Within RPBE on rescaled rev-vdW-DF2 geometries, substitutional O on the Ta site 3.7 Å below the N-terminated ε-TaN(10-11) surface (O moves off-site on relaxation) (remark: the same calculation in rev-vdW-DF2 missed its lab check on pure metals; metastable, as a structure with a displaced host atom lies over 1 eV lower) is found to have an E_f(O_Ta) referenced to H2O(g) − H2(g) and solid Ta of 3.62 eV.
Within PBE0-D3(BJ)//ωB97X-D3(BJ), the gas-phase protolysis Nb(CH3)3Cl2 + HCl → Nb(CH3)2Cl3 + CH4 (remark: the same calculation in ωB97M-V missed its lab check on activation energies) is found to have an activation enthalpy ΔH‡ at 298 K for the singlet pathway from isolated reactants of 25.3 kJ/mol.
Within r2SCAN ΔSCF on r2SCAN+rVV10 geometries, a Cl atom (in Cl3MoO; bonded to Mo; accepting an H bond from O; one of 3 alike) of the adsorbed product of the step O-H* + MoOCl4 → O-MoOCl3* + HCl on hydroxylated α-Al2O3 (0001) facet with bridge-bonded OH at a surface concentration of 15.3/nm² (surface concentration Γ = 0.73 nm⁻²) (remark: its lab check passed, but had no case like this; the product may have lower forms) is found to have a BE(Cl 2p3/2) relative to E_vac of the surface prior to adsorption (single-line experimental calibration) of 202.06 eV.
Within HSE06, Zn-substituted polar orthorhombic ZrO2 with Zn on 9.38% of cation sites and 4.69% of the O sites vacant to compensate it (0 GPa, Zr29Zn3O61 quasirandom supercell, single configuration, single domain, 1-axis on the long axis, 3-axis on the polarization vector as defined from cubic fluorite) (remark: not checked against measurements) is found to have an elastic stiffness coefficient c11 (Voigt notation) of 316 GPa, an elastic stiffness coefficient c22 (Voigt notation) of 350 GPa, an elastic stiffness coefficient c33 (Voigt notation) of 359 GPa, an elastic stiffness coefficient c23 (Voigt notation) of 135 GPa, an elastic stiffness coefficient c13 (Voigt notation) of 110 GPa and an elastic stiffness coefficient c12 (Voigt notation) of 128 GPa.
The reaction SiCl2(g) → SiCl2* (addition to dangling bonds; the Si atom bridges the two sites) at an atom of a step's edge and a top atom bonded to it (bare Si and bare C) on otherwise H-terminated 4H-SiC(000-1) with bilayer steps (2.62 nm² slab cell) was studied in r2SCAN+rVV10 (remark: not checked against measurements; one of the step's bonds has already formed), where its E_ads of the unreacted molecule (negative = bound) equals -1.82 eV.
A Ta(i) center in silicon (Si) (charge +2, spin 3/2, about Td symmetry, nucleus: Si with 4 Si at 2.35 to 2.36 Å, 5.96 Å from the atom with the most spin, mean of 12 alike) was studied in HSE06 (remark: sensitive to the k-mesh), where its ∫(ρ↑ − ρ↓) dV over the atom's Voronoi cell equals 0.007 electrons, its Ns↑ − Ns↓ in the atom's PAW sphere equals 0.001 electrons and its PAW-sphere p spin population of the atom equals 0.003 electrons.
Within optB88-vdW on rev-vdW-DF2 geometries, an ordered monolayer of the thiol C12H26S (R-SH → RS* + ½ H2, R = dodecyl) on uncoated TiN(100) substrate (4.48 molecules/nm², 2 per cell) (remark: not checked against measurements) is found to have an energy of reaction per attached molecule starting from the unfunctionalised substrate and the gas (negative if downhill) of -2.63 eV.
the reaction Ir(CH2CHCHCH2)(Cp)* → Ir(CH2CHCHCH2)* + (Cp)* on Ir(211) was studied in rev-vdW-DF2 (remark: this method missed its lab check; the saddle has no imaginary mode on a rigid slab; the barrier may be far too high, as the path may not begin at the reactant's lowest pose; DFT didn't follow the whole path), where its activation barrier relative to the adsorbed reactant equals 0.90 eV and its apparent activation energy relative to the gas-phase reactant equals -3.57 eV.
the gas-phase dissociation SiMe2(OMe)2 → SiMe2(OMe) + OCH3 was studied in B2GP-PLYP-D3(BJ)//ωB97X-D3(BJ) (remark: not checked against measurements), where its BDE at 0 K equals 5.18 eV.
Within r2SCAN+rVV10, CO adsorbed on fluorinated β-Ga2O3(010), with 2.9 terminal F and 8.7 bridging F per nm² (coverage 0.73 per nm², intact) (remark: the surface is metastable, as it has a lower form) is found to have an E_def(surface) of 0.22 eV, an adsorbate preparation energy of 0.00 eV, an adsorbate-surface interaction energy relative to the deformed fragments of -1.06 eV, a nonlocal dispersion component of E_ads of -0.12 eV, a zero-point energy change upon adsorption (ΔZPE) of 0.07 eV and a highest normal-mode wavenumber of the adsorbate in the harmonic approximation of 2279 cm⁻¹.
The reaction [C6H6N]* + RuCp2 → C5H5* + [C6H6N]Ru(C5H5) (RuCp2 = bis(cyclopentadienyl)ruthenium) at a full inhibitor layer of aniline (bound by aniline → C6H6N* + ½ H2; 5.4 per nm²) on bare (111) face of copper (lateral cell area: 1.48 nm²) was studied in optB88-vdW//r2SCAN+rVV10 (remark: not checked against measurements; a surface atom is drawn up, over an unknown barrier), where its E(separated products) − E(separated reactants) equals 3.30 eV.
gaseous PdOCl⁻ (anion of: chlorooxopalladium) was studied in ωB97M-V//ωB97X-D3(BJ), where its spin multiplicity of the ground state equals 3.